PBEsol predicts that the band of the bend of OH bonded to Si (the lower in wavenumber of 2 such; one mode per cell) at the reacting site after the step O-H* + SiMe3(NEt2) → O-SiMe2(NEt2)* + CH4 on (101)-oriented alpha-cristobalite SiO2 with 4.9 Q3 Si-OH surface sites per nm² (lateral cell size 1.6 nm²) (remark: not checked against measurements; the product may have lower forms) has an IR intensity per cell from the dynamic dipole normal to the surface of 1.3 km/mol.